DFT results

Na₆O₇C₂ in R3̄, rhombohedral, (101̄4) surface plane
functional: r2SCAN
surface energy: 0.34 J/m2

Ir₂CuKS₄ in P3̄m1, trigonal
functional: HSE06
net magnetic moment: 0.00 μB/atom

Cs15AgPd8I16Cl32 in Cm, (010) surface
functional: r2SCAN
surface energy: 0.24 J/m2

ZnCu₂Ca₂ in Immm, orthorhombic, (310) surface plane
functional: PBEsol
work function: 3.19 eV

BeLi₂SiSe₄ in Pc, monoclinic, (101̄) surface plane
functional: r2SCAN
surface energy: 0.44 J/m2

Hg₂Ti₂N in P3̄m1, trigonal
functional: r2SCAN
mean surface energy of the equilibrium shape: 1.10 J/m²
share of the equilibrium shape on its main form of face: 44 %
flatness of the equilibrium shape: 1.23
elongation of the equilibrium shape: 1
sphericity of the equilibrium shape: 0.87
formation energy of a 5 nm particle: -0.752 eV per atom

Mg2GeO4 in Fd-3m
functional: r2SCAN
density: 4.39 g/cm³
energy above competing phases: -18 meV/atom
cohesive energy: 5.23 eV/atom
expt.: density 4.389 g/cm³ (spinel, single crystal, 298 K)

Fe₃Mn₃Nb₂Zr₂Si₂ in P6̄m2, hexagonal, (101̄0) surface plane
functional: r2SCAN
surface energy: 2.33 J/m2

Ga₁₁In₁₂Ge₂P₂₃ in Pm, monoclinic
functional: r2SCANh
formation energy: -0.39 eV/atom

Al₁₂Ge in R3̄, rhombohedral
functional: r2SCAN
volume: 16.1 Å³/atom

Al₂ZrGe in I4/mmm, tetragonal
functional: r2SCAN
formation energy: -0.42 eV/atom

Ga₂BiS₄ in P4/nnc, tetragonal
functional: HSE06
calculated band gap: 3.30 eV